Task: estimate the rev-vdW-DF2 result for the decomposition of chemisorbed or physisorbed SiH2F to surface-bound SiHF and H on Co/Si-terminated CoSi2(110) (remark: not checked against measurements).
Answer: energy change of the surface reaction, each species adsorbed on its own 0.09 eV

Q: What does r²SCAN on HSE06 geometries give for the complex formed by an oxygen substitutional on nitrogen and a hafnium substitutional on silicon (ON–HfSi) in beta-silicon nitride (charge 0, spin 1/2, on the N site with 3 Si at a mean 1.73 Å, about Cs symmetry, nucleus: Si with 4 N at 1.66 to 1.76 Å, 3.05 Å from the atom with the most spin, mean of 2 alike) (remark: this charge is never the stable one; the isotropic part lacks core polarization)?
A: The ²⁹Si Fermi contact term is -59.5 MHz and the anisotropic part b of the silicon-29 hyperfine interaction (where A∥ = a + 2b) is -2.97 MHz.

Q: What does RPBE give for an O vacancy near the SiO2/4H-SiC interface on the polar basal-plane faces (1.2 Å into the amorphous SiO2 from interface 2, the C face, (000-1), of 4H-SiC against SiO2, total charge 0, reaction: Si-Si + H2O → Si-OH + H-Si) (remark: one path at one site in one model; the top is that of the reactants' approach, before the bond breaks; the bond breaks after this top; not checked against measurements)?
A: The transition-state energy relative to the isolated neutral site and gas-phase H2O is 0.07 eV.

Q: What does r2SCAN meta-GGA give for diffusion of the pair of substitutional Al and a vacancy on Ta sites along the (11-22) twin boundary in WC-type TaN (remark: not checked against measurements; not relaxed in its magnetic state)?
A: The lowest activation energy for migration along the boundary minus that in the bulk is -0.76 eV and the migration barrier in the easiest direction minus the bulk's, plus the segregation energy is -3.67 eV.

Q: What does r²SCAN+rVV10 give for a gain peak (mostly the O-H stretch of OH bonded to Si) in the infrared difference spectrum (after less before, reacting groups only, field normal to the surface, 20 cm-1 line width) of the step O-HfCl3* + MeNH2 → O-HfCl2(NHMe)* + HCl (earlier: HfCl4 binds at O-H and loses Cl as HCl) on (101)-oriented alpha-cristobalite SiO2 with 4.9 Q3 Si-OH surface sites per nm² (cell area 1.6 nm²) (remark: such values missed their lab check in r2SCAN+rVV10; the product may have lower forms)?
A: The ω_harm is 3828 cm^-1.

Q: What does r2SCAN meta-GGA give for Gd on Ga's site in ZnInGaO4 [R3m] (ordered model, neutral)?
A: The separation between the gadolinium atom and each of its 3 nearest oxygen atoms is 2.15 angstrom, the harmonic gadolinium–oxygen stretch constant for the 3 closest oxygen atoms is 10.9 eV/Å², the interatomic distance r(Gd–O) to the 4th closest O atom is 2.21 angstrom, the spring constant along the line from gadolinium to the 4th closest oxygen atom is 6.7 eV/Å², the interatomic distance r(Gd–O) to the 5th closest O atom is 2.23 angstrom and the spring constant along the line from gadolinium to the 5th closest oxygen atom is 6.4 eV/Å².

Q: What does rev-vdW-DF2 give for the reaction Si2Cl6* → 2 SiCl3* on Si-terminated TaSi2(10-12) precovered with 6.5 CH3 per nm² (1.53 nm² cell) (remark: the surface itself rearranges; the barrier may be too low, as DFT didn't follow the whole path)?
A: The Si···Si distance in the TS, breaking bond is 4.85 angstrom, the magnitude of the imaginary frequency at the transition state in the rigid-slab approximation is 21 cm^-1, the Bader charge on the adsorbate in the transition state (net) is -1.01 e and the zero-point energy correction to the forward activation energy is -0.10 eV.

Q: What does DD-RSH-CAM give for a zinc substitutional on titanium (ZnTi) in cubic strontium titanate [Pm-3m] (remark: a further charge may be stable)?
A: The highest stable charge state is 0.00 e.

Task: estimate the optB88-vdW//rev-vdW-DF2 result for N2* cracking to 2 atomic N* on a RuAl(110) slab with an Al/Ru mixed termination (remark: the same calculation in rev-vdW-DF2 missed its lab check).
Answer: energy barrier for the surface reaction from the adsorbed initial state 1.90 eV and apparent activation energy relative to the gas-phase reactant 0.99 eV

Q: What does rev-vdW-DF2 give for an ordered monolayer of the carboxylic acid C8H8O2 (R-COOH → RCOO* + H*, R = benzyl, H* on a surface anion) on uncoated Cu2O(111) substrate (coverage 4.84 molecules nm⁻², 3 per surface cell) (remark: this kind of calculation missed its lab check; a non-stoichiometric surface may be more stable; not every molecule is bonded to the surface; protons moved, so the layer isn't quite the equation's product; includes a rearrangement of the surface)?
A: The height of the monolayer's topmost atom above that of the uncoated surface, excluding hydrogen atoms is 7.1 angstrom.

Task: estimate the transition-state theory on PBEsol with r²SCAN+rVV10's prefactor result for a Mg adatom on Cu(110) (remark: the same calculation in r2SCAN+rVV10 missed its lab check on barriers; only a scale, as the barrier is under 3 kT).
Answer: jump rate per path along the easiest diffusion direction at 400 °C 2.6e+11 s⁻¹

Task: estimate the DD-r²SCAN result for the complex formed by fluorine at an interstitial site and a scandium substitutional on gallium (F(i)–Sc(Ga)) in wurtzite gallium nitride (M_tot = 0 μ_B at q = +1, M_tot = 1 μ_B at q = 0) (remark: the same atoms are lower as another defect; one charge is never the lowest (negative U); one vibration describes it poorly; such values missed their lab check).
Answer: effective phonon energy at charge +1, +1/0 configuration coordinate 26 meV and effective phonon energy at charge 0, +1/0 configuration coordinate 35 meV

Q: What does r2SCAN meta-GGA give for a Zn atom (bonded to 4 O; 2.45 Å from the defect) at interstitial H (charge -1; as a hydroxyl; nearest metals Zn at 2.4 Å, Zn at 2.5 Å, Zn at 2.6 Å, Zn at 2.6 Å and Ga at 3.2 Å) in amorphous Ga-Zn-O with Ga:Zn = 1:2 (remark: such values missed their lab check; a learned potential made the glass; metals trap two of the electrons, and in HSE06 such forms are almost never as stable as charge +1; includes a lasting rearrangement of the glass)?
A: The ⁶⁷Zn quadrupole coupling constant (C_Q) is -24.4 MHz and the EFG asymmetry parameter η is 0.72.

Task: estimate the B3LYP-D4/C-PCM with no outer waters result for Ce(H3SiO4)(OH)(H2O)6²⁺ (aq) (square antiprismatic, singlet, ligand bound by 1 O, protonated at O ×3; ligand, in any protonation state: silicate).
Answer: O–H bond length for the most positively charged H 0.971 angstrom, zero-point energy (ZPE) 535.3 kJ mol⁻¹ and number of atoms coordinated to Ce 8

Task: estimate the r2SCAN meta-GGA result for an O atom (bonded to 1 Ga and 2 Zn; 2.94 Å from the defect) at an O vacancy holding two H (charge 0; as two H on metals; the missing O was bonded to 1 Ga and 3 Zn; nearest metals Ga at 1.8 Å, Zn at 2.0 Å, Zn at 2.7 Å, Zn at 2.8 Å and Zn at 3.1 Å) in amorphous Ga-Zn-O with Ga:Zn = 1:5 (remark: such values missed their lab check; a learned potential made the glass).
Answer: C_Q(¹⁷O) 5.47 MHz and EFG asymmetry parameter η 0.71

Q: What does optB88-vdW give for boron nitride [P63/mmc] (layered hexagonal form, shear on (0001) in [1-100], remaining stress components zero) (remark: not checked against measurements)?
A: The engineering shear strain γm corresponding to the stress maximum is 8.8 %.